| crystal | space group | system | method | remark | lowest plasmon excitation energy (polarization-averaged or polarized along the best-conducting direction) [eV] |
|---|---|---|---|---|---|
| LiAcSb2S | P4/nmm, tetragonal | - | r2SCAN+rVV10, for the best-conducting or the mean polarisation | - | 12.91 |
| Pt3Al5Si | Imm2, orthorhombic | - | r2SCAN, for the best-conducting or the mean polarisation | - | 2.84 |
| HgTaS2 | Pbcm, orthorhombic | wavelength: 835, thickness: 10 | r2SCAN, for the best-conducting or the mean polarisation | - | 2.07 |
| In2MoS2 | P-6m2, hexagonal | wavelength: 633, thickness: 10 | r2SCAN+rVV10, for the best-conducting or the mean polarisation | above a zero of ε1 at 2.59 eV that is too damped to count | 9.20 |
| K2Cd3Tl | R-3m, rhombohedral | - | r2SCAN, for the best-conducting or the mean polarisation | - | 7.65 |
| YPtAl | Pnma | - | r2SCAN, for the best-conducting or the mean polarisation | - | 15.09 |
| CaPd2Si2 | I4/mmm, tetragonal | - | r2SCAN, for the best-conducting or the mean polarisation | - | 14.43 |
| CaAl4 | I4/mmm | wavelength: 260, thickness: 10 | r2SCAN, for the best-conducting or the mean polarisation | above a zero of ε1 at 1.46 eV that is too damped to count | 13.48 |
| KTa2O5 | I41/amd | - | r2SCAN, for the best-conducting or the mean polarisation | - | 1.80 |
| Li2PtAl | F-43m, cubic | - | r2SCAN, for the best-conducting or the mean polarisation | - | 7.74 |
| orthorhombic CaMoO3 | - | - | r2SCAN, for the best-conducting or the mean polarisation | - | 2.32 |
| KLi4Sb4 | Immm | wavelength: 633, thickness: 10 | PBEsol, for the best-conducting or the mean polarisation | - | 12.56 |
| Ca2Al7Si | P4mm, tetragonal | - | r2SCAN, for the best-conducting or the mean polarisation | - | 13.89 |
| PdPb | P6_3/mmc, hexagonal | wavelength: 633, thickness: 10 | PBEsol, for the best-conducting or the mean polarisation | - | 8.41 |
| BaCaTl | I4mm, tetragonal | wavelength: 532, thickness: 10 | PBEsol, for the best-conducting or the mean polarisation | - | 9.01 |
| Y2Pt | Pnma | wavelength: 633, thickness: 10 | r2SCAN, for the best-conducting or the mean polarisation | - | 13.46 |
| TlSb | Fm-3m, cubic | wavelength: 633, thickness: 10 | PBEsol, for the best-conducting or the mean polarisation | - | 12.55 |
| Y3Pd4 | R-3, rhombohedral | - | r2SCAN, for the best-conducting or the mean polarisation | above a zero of ε1 at 2.28 eV that is too damped to count | 10.75 |
| YThSbTe | R3m, rhombohedral | - | r2SCAN, for the best-conducting or the mean polarisation | - | 15.68 |
| TiTaS4 | P2/m, monoclinic | - | r2SCAN, for the best-conducting or the mean polarisation | above a zero of ε1 at 0.96 eV that is too damped to count | 8.01 |
| PdAs3 | Im-3, cubic | wavelength: 633, thickness: 10 | PBEsol, for the best-conducting or the mean polarisation | above a zero of ε1 at 0.96 eV that is too damped to count | 19.22 |
| Ta2Ga6SnC | R-3m, rhombohedral | wavelength: 532, thickness: 10 | PBEsol, for the best-conducting or the mean polarisation | - | 15.77 |
| Ba2C6As | P-3m1, trigonal | - | r2SCAN+rVV10, for the best-conducting or the mean polarisation | - | 17.37 |
| BaPd2P2 | P4/mmm, tetragonal | wavelength: 633, thickness: 10 | PBEsol, for the best-conducting or the mean polarisation | - | 12.26 |